Computed values

An O atom (bonded to 1 In and 2 Ga at 1.83 to 2.25 Å) in amorphous 1:3:2 indium-gallium-zinc oxide (defect-free, quenched sample 3) was studied in HSE06 on r2SCAN geometries (remark: such values missed their lab check; a learned potential made the glass), where its ¹⁷O NMR quadrupolar coupling parameter C_Q equals -4.23 MHz. Within CCSD(T)//ωB97X-D3(BJ), gaseous SiHF2Cl (name: chlorodifluorosilane) (remark: not checked against measurements; the ion is at best metastable) is found to have a vertical photodetachment energy of the anion of 2.34 eV. Within LAK + Landauer transport, the asymmetric 21.8° tilt grain boundary about [0001], (5 -8 3 0)/(1 -1 0 0) in hcp Ru (remark: the same calculation in r2SCAN missed its lab check) is found to have an areal resistance of 0.726 fΩ m², a mean probability of electron backscattering into the (5 -8 3 0) grain for incidence from that grain of 52.0 %, a mean probability of electron backscattering into the (1 -1 0 0) grain for incidence from that grain of 50.2 % and a Landauer conductance per unit area of 0.7034 ×10¹⁵ S/m². The reaction O-H* + MoO2Cl2 → O-MoO2Cl* + HCl at a full inhibitor layer of acetic acid (bound by AcOH + OH* → C2H3O2* + H2O; 3.9 per nm²), less one molecule per cell, on amorphous Ta2O5 surface bearing 4.7 OH groups per nm² (1.27 nm² cell) was studied in ωB97M-V//r2SCAN+rVV10 (remark: not checked against measurements; one patch of a glass that a learned potential made; other bonds change too; the slab has a lower form), where its energy change of reaction from isolated reactants to adsorbed products equals -1.06 eV and its ΔE_rxn (separated reactants → separated products) equals -0.67 eV. the antipolar Pbca phase of ZrO2 with Y and Ta substituted on 6.25% and 6.25% of the cation sites, respectively (stress-free, one quasi-random Zr28Y2Ta2O64 cell) was studied in HSE06 on r2SCAN+rVV10 geometries (remark: not checked against measurements), where its calculated VBM–CBM gap (counting any defect levels) equals 5.25 eV. An O atom (bonded to 3 In and 1 Ga; 2.80 Å from the defect) at an O vacancy holding one H (charge -1; as H on metal; the missing O was bonded to 3 In and 1 Ga; nearest metals Ga at 2.0 Å, In at 2.3 Å, In at 2.3 Å, In at 2.8 Å and Zn at 3.5 Å) in amorphous 3:2:1 indium-gallium-zinc oxide was studied in HSE06 on r2SCAN geometries (remark: such values missed their lab check; a learned potential made the glass; it may ionize in a larger cell; metals trap two of the electrons, and in HSE06 such forms are almost never as stable as charge +1; includes a lasting rearrangement of the glass), where its ¹⁷O NMR quadrupolar coupling parameter C_Q equals 1.86 MHz. the gas-phase reaction Ta(NEtMe)5 + H2O → Ta(NEtMe)4(OH) + HNEtMe was studied in r2SCAN-D4//PBE0-D3(BJ) (remark: not checked against measurements; the reactants first form a complex; the barrier from the reactants' complex may be much higher), where its Δ‡H (one step, 298 K, from separated reactants) equals -15.4 kJ/mol. Within harmonic transition-state theory on r2SCAN+rVV10//rev-vdW-DF2, *CH3CO → *CH2CO + *H on CO*-precovered Ir(111), 7.8 CO* nm⁻² (1.03 nm² cell) (remark: the same calculation in rev-vdW-DF2 missed its lab check on clean surfaces' barriers; the layer rearranges into a higher form than its reference, and a lower one may exist) is found to have a decadic logarithm of the forward rate coefficient in s⁻¹ at 200 °C of 0.4, a decadic logarithm of the forward rate coefficient in s⁻¹ at 300 °C of 2.5, a decadic logarithm of the forward rate coefficient in s⁻¹ at 400 °C of 4.0 and a log10 of the reverse rate constant in s⁻¹ at 300 °C, per site at unit coverages of 7.0. the silicon nitride wet-etch step in which water, aided by HF, cleaves the Si-N bond of the model cluster Si(OH)3-N(SiH3)2 in aqueous solution (3 further explicit waters, etchant at 1 mol/L, associative path) was studied in ωB97M-V/SMD//B3LYP-D4 (remark: this method missed its lab check; the change with temperature is unreliable; ωB97M-V's Si-N barriers are far below those from measured etch rates), where its overall free-energy barrier ΔG‡ (80 °C, largest climb from the reactants or any earlier minimum) equals 92.6 kJ/mol and its log10 of the pseudo-first-order Eyring rate constant per bond in s⁻¹ at 80 °C and 1 mol/L etchant equals -0.8. An In atom (bonded to 6 O; 3.21 Å from the defect) at interstitial H (charge -1; as a hydroxyl; nearest metals Ga at 2.5 Å, Ga at 2.5 Å, In at 2.5 Å, In at 2.6 Å and In at 2.7 Å) in amorphous In-Ga-O with In:Ga = 3:1 was studied in DFT (r2SCAN) (remark: such values missed their lab check, which had only other elements; a learned potential made the glass; metals trap two of the electrons, and in HSE06 such forms are almost never as stable as charge +1), where its ¹¹⁵In NQCC (C_Q) equals 233 MHz and its asymmetry ηQ of the quadrupole coupling tensor equals 0.82. Within scalar-relativistic PBE0, an isolated neutral Co–Zn atom pair (lowest electronic state found, head-on collision, by centre-of-mass energy) (remark: not checked against measurements) is found to have a closest-approach distance at 1000 eV of 0.533 Å and a closest-approach distance at 3000 eV of 0.3804 Å. tetragonal Mg2Rh5GeB2 in P4/mbm, tetragonal (r2SCAN structure) was studied in r2SCAN + Boltzmann transport with a constant mean free path (remark: this method missed its lab check), where its apparent carrier conc. n_Hall at 295 K (from magnitude of avg. RH) equals 0.569 ×10²² cm⁻³ and its μ_Hall/ℓ (T = 295 K, MFP ℓ in nm) equals 3.71 cm²/(V s). Within PBE0-D3(BJ)//ωB97X-D3(BJ), the gas-phase electron-impact dissociative ionization e + BH2(CF3) → BH2⁺ + CF3 + 2e (remark: not checked against measurements) is found to have a reaction threshold energy from thermochemistry at 0 K of 12.65 eV. Interstitial Zn in wurtzite AlN in P63mc (charge +2, no free-carrier scattering, 1e20 defects/cm³, averaged over directions) was studied in HSE06 (partly with r2SCAN force constants) + T-matrix and Boltzmann transport (remark: the same calculation in r2SCAN missed its lab check on dopants that give free carriers; the defect's scattering is probably a little low), where its lattice thermal conductivity (T = 300 K, boundary mean free path Λb = 20 nm) equals 25.7 W m-1 K-1, its lattice thermal conductivity (T = 300 K, boundary mean free path Λb = 100 nm) equals 49.2 W m-1 K-1 and its lattice thermal conductivity (T = 300 K, boundary mean free path Λb = 1000 nm) equals 74.8 W m-1 K-1. Within r2SCAN+rVV10 with PBEsol's Born charges and ε∞, the perovskite modification of SrSnO3 ((001) film at +3% biaxial strain, space group Pnma, pseudocubic axes a ≤ b, single domain at 0 K and fixed strain) (remark: not checked against measurements) is found to have a lowest eigenvalue of ε(0) of 15.5, an intermediate principal static relative permittivity of 17.4 and a largest principal component of the total (electronic + ionic) static dielectric tensor of 23.5. O interstitial in amorphous In-Zn-O (In:Zn = 1:3) (at a site where it rests at charge 0 as a peroxide ion, with O bonded to Zn at 1.99 Å, In at 2.20 Å, In at 2.52 Å, and O bonded to Zn at 1.95 Å, In at 2.14 Å) was studied in HSE06 (relaxed in HSE06) (remark: a learned potential made the glass; not checked against measurements, and a related check on crystals missed; the RPA puts such levels lower in energy; one site in one model), where its (0/−2) charge transition level below the CBM equals 0.42 eV. Within B2GP-PLYP-D3(BJ)//ωB97X-D3(BJ), gaseous PtI4 (name: platinum tetraiodide) (remark: not checked against measurements; includes a large, rough spin-orbit shift) is found to have a VIE of 8.50 eV. Within PBE0-D3(BJ), the gas-phase reaction Rh(iPr-amd)(cod) → Rh(cod) + iPr-amd (cod: 1,5-cyclooctadiene, iPr-amd: N,N'-diisopropylacetamidinato) (remark: not checked against measurements) is found to have a bond dissociation enthalpy at 298 K of 366.6 kJ/mol and a ΔS_rxn at 298 K and 1 bar of 223 J/(mol K). the gas-phase dissociative ionization e⁻ + Mo(C2H4)(CO)3 → Mo(CO)3⁺ + C2H4 + 2 e⁻ was studied in ωB97M-V//ωB97X-D3(BJ) (remark: not checked against measurements; far from the other functionals), where its reaction threshold energy from thermochemistry at 0 K equals 8.96 eV. CH-covered Si-terminated ZrSi2(021) (c < a < b setting) (0.92 nm² cell) was studied in rev-vdW-DF2 (remark: not checked against measurements; the surface itself rearranges), where its average formation energy per adsorbate at a coverage of 8.7 nm⁻², relative to gas-phase CH4 and H2 equals 1.43 eV and its average formation energy per adsorbate at a coverage of 10.9 nm⁻², relative to gas-phase CH4 and H2 equals 1.58 eV. hexagonal Hf5GaSn3 in P63/mcm, hexagonal (r2SCAN structure) was studied in LAK, where its ballistic conductance per unit area across the (0001) plane equals 0.484 ×10¹⁵ S/m², its ballistic conductance per unit area across the (10-10) plane equals 0.282 ×10¹⁵ S/m², its ballistic conductance per unit area across the (11-20) plane equals 0.286 ×10¹⁵ S/m² and its ballistic conductance per unit area across the (10-11) plane equals 0.437 ×10¹⁵ S/m². The reaction N-H* + Ge2H6 → N-GeH3* + GeH4 on amorphous Si3N4 with 4.3 NH2 and 4.3 NH per nm² (1.16 nm² cell, gas at 10 Pa) was studied in transition-state theory on HSE06-D3(BJ)//r2SCAN+rVV10 (remark: not checked against measurements; its edge-sharing tetrahedra may be unusually reactive; one patch of a glass that a learned potential made; the slab has a lower form), where its Arrhenius desorption energy E_des of the gaseous product, T = 250 °C equals 0.29 eV and its base-10 logarithm of the product desorption rate constant in s⁻¹ at 250 °C equals 11.6. An O atom (bonded to 4 In; 3.45 Å from the defect) at interstitial H (charge -1; as a hydroxyl; nearest metals In at 2.8 Å, In at 2.8 Å, In at 2.9 Å, In at 3.0 Å and In at 3.1 Å) in amorphous 2:1:1 indium-gallium-zinc oxide was studied in LAK on r2SCAN geometries (remark: such values missed their lab check; a learned potential made the glass; it may ionize in a larger cell; metals trap two of the electrons, and in HSE06 such forms are almost never as stable as charge +1; includes a lasting rearrangement of the glass), where its ¹⁷O NMR quadrupolar coupling parameter C_Q equals -1.95 MHz. HCO adsorbed on the Al/Ir termination of IrAl(110) was studied in r2SCAN+rVV10//rev-vdW-DF2 (remark: the same calculation in rev-vdW-DF2 missed its lab check), where its energy of formation from CH4(g), H2O(g) and H2(g) equals 1.19 eV. splitting of chemisorbed CH3I into adsorbed CH3 and an iodine adatom on Al-terminated Al3Ti(110) was studied in r2SCAN+rVV10//rev-vdW-DF2 (remark: not checked against measurements), where its ΔrE for separately adsorbed species equals -1.35 eV. an isolated neutral P–Bi atom pair (lowest electronic state found, positive if the Bi end is positive) was studied in scalar-relativistic r2SCAN, where its permanent dipole moment (PDM) at R = 0.7 Å equals 2.21 D, its permanent dipole moment (PDM) at R = 0.8 Å equals 3.73 D, its permanent dipole moment (PDM) at R = 0.9 Å equals 3.28 D, its permanent dipole moment (PDM) at R = 1 Å equals 2.45 D, its permanent dipole moment (PDM) at R = 1.1 Å equals 1.72 D and its permanent dipole moment (PDM) at R = 1.2 Å equals 1.16 D. Within r2SCAN+rVV10, layered hexagonal (held flat) AlN with La on 16.7% of the cation sites (clamped to the wurtzite phase's (0001) plane at -1% biaxial strain, one quasi-random Al40La8N48 cell) is found to have an ECN(Al) of 3.5, an average length of bonds to Al of 1.849 Å, an ECN(La) of 3.6, an average length of bonds to La of 2.310 Å, an ECN(N) of 3.0 and an average length of bonds to N of 1.851 Å. A Ru substitutional in cubic Nb (niobium metal) in Im-3m, cubic was studied in DFT (r2SCAN), where its q_Bader(Ru) equals -1.48 e, its local magnetic moment on Ru equals 0.0 Bohr magnetons, its V_rel equals -5.4 Å^3 and its minimum Ru-Nb distance equals 2.80 Å. Within ωB97X-D3(BJ), gaseous SbCl2⁻ (singlet, anion of: antimony dichloride) (remark: a ground state's spin is unsure) is found to have a Sb Hirshfeld charge of -0.27 e and a Hirshfeld partial charge on each chlorine atom of -0.37 e. Within r2SCAN+rVV10, a freestanding HfO2 membrane with (001) faces and 2 cation layers, derived from the tetragonal P42/nmc polymorph (indexed on a 3.6 × 3.6 × 5.2 Å cell, with 2 × (O replaced by 2 F) on each face per 25 Å² cell) (remark: not checked against measurements; the film left that phase as it relaxed, and what it became depends on the search) is found to have a bulk-referenced out-of-plane strain between cation planes 1 and 2 (labeled from the surface, two-face average) of 4.6 %. Within r2SCAN+rVV10//rev-vdW-DF2, Ni(CH2CHCH2)2 adsorbed on Si-terminated NiSi2(111) (remark: the same calculation in rev-vdW-DF2 missed its lab check) is found to have an adsorption energy E_ads (negative = bound) of -3.17 eV and a formation energy with Ni(s), CH4(g) and H2(g) as reference states of 4.89 eV. Within DFT (r2SCAN), Sc on Si's site in Si2ON2 in Cmc21 is found to have a number of unpaired electrons per defect of charge 0 of 1, a number of unpaired electrons per defect of charge -1 of 0.0 and a number of unpaired electrons per defect of charge -3 of 0.0.